DFT results

* 4H-SiC (P63mc), interstitial N next to interstitial O, 4H polytype, charge +1, on the C site with 4 Si at 1.89 Å, atom: N with 2 C at 1.44 to 1.49 Å and 1 Si at 1.63 Å, part of the defect: r2SCAN ΔSCF (remark: such values missed their lab check) N 1s binding energy minus that of nitrogen substituting for carbon in charge state +1 -0.83 eV, initial-state term of ΔEB(N 1s) (reference: N on the C site, defect charge +1) -1.23 eV, final-state contribution to the N 1s core-level shift relative to N on the C site in charge state +1 0.40 eV
* Ru(0001), with a quarter layer of O in hcp hollows (2×2), N atom (bonded to 2 C, and to Ru of the surface) of intact adsorbed imidazole, coverage 0.99 per nm²: PBEsol ΔSCF on r2SCAN+rVV10 geometries (remark: not checked against measurements) core-level N 1s binding-energy shift (relative to N bonded to 2 C in gaseous imidazole, after adding the adsorbate-free surface's work function) 0.42 eV
* clean m-HfO2(001), N atom (bonded to 2 C, and to Hf of the surface) of intact adsorbed pyridine, at a coverage of 0.95/nm²: r2SCAN ΔSCF on r2SCAN+rVV10 geometries (remark: not checked against measurements; the surface is metastable, as it has a lower form; a bond of the surface opens) core-level N 1s binding-energy shift (relative to N bonded to 2 C in gaseous pyridine) 1.20 eV, initial-state part of the N 1s shift (relative to N bonded to 2 C in gaseous pyridine) 2.64 eV, final-state (screening) part of the N 1s shift (relative to N bonded to 2 C in gaseous pyridine) -1.44 eV
* clean C54-TiSi2(001), N atom (bonded to N, and to Si and 2 Ti of the surface; one of 2 alike) of intact adsorbed N2, at a coverage of 0.64/nm²: RPBE ΔSCF on r2SCAN+rVV10 geometries (remark: not checked against measurements; the thin slab distorts; the surface is metastable, as it has a lower form; a bond of the surface opens) N 1s core-level shift vs. N-bonded N in gaseous N2 (adsorbate-free surface work function added to the binding energy) -7.91 eV
* (0001) surface of α-quartz (SiO2) with 9.7 geminal silanol groups per nm², N atom (in C8H26N4Sn; bonded to H, 2 C and Sn; donating an H bond to O) of reacted Sn(NMe2)4 (turned into C8H26N4Sn (with H2 from the slab, on O)), at a coverage of 0.70/nm²: r2SCAN ΔSCF on r2SCAN+rVV10 geometries (remark: not checked against measurements; other products may be lower) N 1s core-level shift (CLS) referenced to N with 2 C and one Sn as bonded neighbors in the isolated Sn(NMe2)4 molecule 2.08 eV, initial-state contribution to the N 1s core-level shift relative to N bonded to 2 C and Sn in gas-phase Sn(NMe2)4 2.55 eV, final-state (screening) part of the N 1s shift (relative to N bonded to 2 C and Sn in gaseous Sn(NMe2)4) -0.47 eV
* c-BN, N monovacancy, charge -1, atom: N with 4 B at 1.54 to 1.56 Å, 2.6 Å from the defect: r2SCAN ΔSCF (remark: such values missed their lab check) N 1s XPS chemical shift relative to the defect-free host -0.82 eV, N 1s initial-state CLS vs. defect-free bulk -0.78 eV, final-state contribution to the N 1s core-level shift relative to the perfect crystal -0.04 eV
* Si(100)-(2×1), with one Cl on each dimer atom, N atom (in N2, which has no bond to the surface; bonded to N; one of 2 alike) of reacted N2O (split into N2 (with no bond to the surface) and O (on Si)), coverage 0.85 per nm²: r2SCAN ΔSCF on r2SCAN+rVV10 geometries (remark: not checked against measurements; other products may be lower; less sure, as electrons probably drifted into a level that the hole pulls down; a charge-transfer final state, so the main line may lie higher) N 1s BE shift (reference: N attached to N in N2O vapor) -1.80 eV, core-hole screening component of the N 1s XPS shift relative to N-bonded N in gaseous N2O -1.95 eV
* bare a-InGaZnO4 surface, N atom (in C6H15InN; bonded to 3 C and In) of reacted (3-dimethylaminopropyl)dimethylindium (split into C6H15InN (on O) and CH3 (on In)), at a coverage of 0.86/nm²: HSE06 ΔSCF on r2SCAN+rVV10 geometries (remark: not checked against measurements; one small patch, and a learned potential made the glass; other products may be lower) core-level N 1s binding-energy shift (relative to N bonded to 3 C and In in gaseous InMe2(dmp)) 0.31 eV
* beta-Si3N4 (P6_3/m), pair made of a H interstitial defect and a Mg-for-Si substitution, charge -1, atom: N with 2 Si at 1.65 Å and 1 Mg at 1.91 Å, 1.9 Å from the defect: HSE06 ΔSCF on r2SCAN geometries (remark: such values missed their lab check) ΔEB(N 1s) relative to the same site in the perfect lattice -2.21 eV, N 1s XPS chemical shift vs. the mean of all nitrogen sites in the defect-free crystal -2.10 eV
* bare RuAl (110) substrate, N atom (bonded to 2 C and Ti; N-C 1.43 to 1.44 Å, N-Ti 1.95 Å) of intact adsorbed Ti(NMe2)4, at a coverage of 1.00/nm²: r2SCAN ΔSCF on r2SCAN+rVV10 geometries (remark: not checked against measurements) Fermi-referenced N 1s BE plus the adsorbate-free surface's work function, minus the 1s BE of nitrogen bonded to 2 C and Ti in gas-phase TDMAT 0.04 eV, initial-state part of the N 1s shift (relative to N bonded to 2 C and Ti in gaseous Ti(NMe2)4, after adding the adsorbate-free surface's work function) 2.14 eV, final-state (screening) part of the N 1s shift (relative to N bonded to 2 C and Ti in gaseous Ti(NMe2)4, after adding the adsorbate-free surface's work function) -2.10 eV
* (2×2) phase of fcc-site O on Ir(111) at 1/4 ML coverage, N atom (bonded to 2 C and Si; one of 3 alike) of intact adsorbed SiH(NMe2)3, at a coverage of 0.98/nm²: PBEsol ΔSCF on r2SCAN+rVV10 geometries (remark: not checked against measurements; at best metastable, as a reacted form is lower) N 1s binding energy shift with respect to N bound to 2 C and one Si in gaseous tris(dimethylamino)silane after addition of the adsorbate-free substrate's work function 0.47 eV
* Al0.25Ga0.75N capped with Si3N4 on its polar surfaces, N atom (bonded to 2 Si at 1.64 to 1.65 Å with an angle of 137°; 3.0 Å from the defect's centre; 3.7 Å into the amorphous Si3N4 from the interface at the N face (000-1) of Al0.25Ga0.75N) at an N vacancy (charge -1; 1.8 Å into the amorphous Si3N4 from the interface at the N face (000-1) of Al0.25Ga0.75N) in a stack: r2SCAN ΔSCF on HSE06 geometries (remark: atoms' shifts narrowly missed their lab check; one small model of the interface) defect-induced shift in the N 1s binding energy of the same atom -2.35 eV
* OH-terminated amorphous Al2O3 (7.2 OH nm⁻²), N atom (bonded to 2 C and Si, and to Al of the surface) of intact adsorbed trimethyl(pyrrolidino)silane, at a coverage of 0.90/nm²: r2SCAN ΔSCF on r2SCAN+rVV10 geometries (remark: not checked against measurements; one small patch, and a learned potential made the glass; the surface is metastable, as it has a lower form; a bond of the surface opens) core-level N 1s binding-energy shift (relative to N bonded to 2 C and Si in gaseous SiMe3(NC4H8)) 1.37 eV, initial-state part of the N 1s shift (relative to N bonded to 2 C and Si in gaseous SiMe3(NC4H8)) 2.45 eV, final-state (screening) part of the N 1s shift (relative to N bonded to 2 C and Si in gaseous SiMe3(NC4H8)) -1.08 eV
* bare NiAl(110), N atom (bonded to N and O, and to Ni of the surface) of intact adsorbed N2O, coverage 1.08 per nm²: RPBE ΔSCF on r2SCAN+rVV10 geometries (remark: not checked against measurements; at best metastable, as a reacted form is lower) core-level N 1s binding-energy shift (relative to N bonded to N and O in gaseous N2O, after adding the adsorbate-free surface's work function) -8.06 eV
* clean Rh(111) surface, N atom (bonded to 2 C and Si, and to Rh of the surface) of intact adsorbed SiMe3(NMe2), at a coverage of 1.01/nm²: RPBE ΔSCF on r2SCAN+rVV10 geometries (remark: not checked against measurements) N 1s BE shift from N attached to 2 C and one Si in TMSDMA vapor, after addition of the adsorbate-free substrate's work function 0.53 eV
* clean W(110) surface, N atom (in C8H23N4Zr; bonded to 2 C and Zr) of reacted Zr(NMe2)4 (split into C8H23N4Zr (on W) and H (on W)), at a coverage of 0.88/nm²: RPBE ΔSCF on r2SCAN+rVV10 geometries (remark: not checked against measurements; other products may be lower; the hole is probably overscreened in this small cell; a charge-transfer final state, so the main line may lie higher) ΔBE(N 1s) vs. N bonded to 2 C and Zr in Zr(NMe2)4(g), after adding the work function Φ of the adsorbate-free surface 0.16 eV